Calculated properties

NiTl2SiS4 (#140) / r2SCAN+rVV10 / electron effective mass 0.36 m_e
VBa2TlO6 (#225) / r2SCAN / electron effective mass 0.33 m_e